formula & symmetry & case & theory & remark & result \\
\hline
an adlayer of atomic Cl on Si-terminated ZrSi2(021) (axes c < a < b) & - & 0.92 nm² cell & r2SCAN+rVV10//rev-vdW-DF2 & not checked against measurements; the surface itself rearranges & mean formation energy per adsorbate (8.7 per nm², against Cl2(g)) -2.24 eV \\
Ge & - & substitutional Y dopant, charge state -1, off-center Y, free-carrier scattering neglected, defect concentration 1×10²⁰ cm⁻³ & HSE06 (partly with r2SCAN force constants) + T-matrix and Boltzmann transport & the same calculation in r2SCAN missed its lab check on dopants that give free carriers; from a small supercell, whose images affect the defect strongly; rough, as an atom is too loosely held to be harmonic & lattice thermal conductivity at 300 K (with only the defect's mass change) 65.2 W/(m K); lattice thermal conductivity at 300 K (with only the defect's force-constant change) 23.8 W/(m K) \\
methylated amorphous SiO2 (a model of SiOCH), with 2.8 Si-CH3 and 1.4 OH per nm² & - & reaction O-H* + Si(nPr)(OMe)3 → O-Si(nPr)(OMe)2* + MeOH (Si(nPr)(OMe)3 = trimethoxy(propyl)silane), 1.45 nm² cell, gas at 10 Pa & transition-state theory on HSE06-D3(BJ)//r2SCAN+rVV10 & r2SCAN+rVV10 missed its lab check on sticking probabilities; one patch of a glass that a learned potential made; the saddle covers only part of the step; the slab may have a lower form & Arrhenius activation energy of the reaction from the adsorbed state (250 °C) 1.26 eV; log10 of the rate constant of the reaction from the adsorbed state in s⁻¹ (250 °C) -1.5; log10 of the reverse rate constant in s⁻¹ (250 °C) -3.0; log10 of the reaction probability per collision (250 °C) -11.4 \\
parallel-stacked bilayer H-MoTe2 sliding from AbA BcB to AbA CaC & - & out-of-plane pressure of 8 GPa, stacking labeled bottom to top, anions in uppercase & r2SCAN+rVV10 & not checked against measurements & 2D elastic constant C11 of one layer 90.9 N/m; 2D elastic constant C12 of one layer 20.8 N/m \\
TaC & Fm-3m, no. 225 & Ge(i) diffusion & RPBE on r2SCAN geometries & not checked against measurements & migration barrier (in all three dimensions) 3.41 eV; solution energy at the highest saddle (against bulk Ge) 12.33 eV; energy of the true interstitial above the lowest form, where it takes a host atom's site 1.37 eV; migration barrier as a true interstitial, never resting on a host atom's site 2.05 eV \\
ZnGaInO4 & P2/m, no. 10 & Mn-for-Ga substitution, cation-ordered structure, total magnetic moment 3 μB for q = +1 and 4 μB for q = 0 & r2SCAN & this method missed its lab check & transition level above valence band (+1/0) 0.71 eV; transition level below conduction band (+1/0) 1.08 eV \\
anatase TiO2 & I41/amd & Y on Ti's site next to interstitial H, in its lowest form at each charge & DD-r2SCAN & not checked against measurements & lowest principal value of the elastic dipole (positive if it expands the crystal) (charge 0) 18.9 eV; middle principal value of the elastic dipole (positive if it expands the crystal) (charge 0) 21.7 eV; highest principal value of the elastic dipole (positive if it expands the crystal) (charge 0) 28.7 eV \\
amorphous In-Ga-Zn oxide (In:Ga:Zn = 1:2:1) & - & O atom (bonded to 3 In and 1 Zn; 2.69 Å from the defect) at interstitial H (charge -1; as a hydroxyl; nearest metals Ga at 2.3 Å, In at 2.5 Å, Ga at 2.6 Å, In at 2.8 Å and Ga at 2.9 Å) & LAK on r2SCAN geometries & such values missed their lab check; a learned potential made the glass; it may ionize in a larger cell; metals trap two of the electrons, and in HSE06 such forms are almost never as stable as charge +1; includes a lasting rearrangement of the glass & quadrupole coupling C_Q of ¹⁷O 2.16 MHz \\